Calculated properties

Compound  Case  Theory  Remark  0/-1 CTL referenced to the 4H-SiC VBM [eV]  0/-2 CTL referenced to the 4H-SiC VBM [eV]  -1/-2 CTL referenced to the 4H-SiC VBM [eV]
regular near-interface C-C bond in SiO2/polar-face 4H-SiC (model 4)  1.1 Å deep in 4H-SiC, interface 1, Si-face (0001) 4H-SiC/SiO2  HISS  one site in one model; one charge is only metastable; the same calculation in HSE06 missed its lab check  4.68  4.43  4.19